crystal & system & theory & ionization potential [eV] \\
\hline
alpha-gallium oxide(0001) surface & 9.0 Å film & HSE06@PBE & 7.98 \\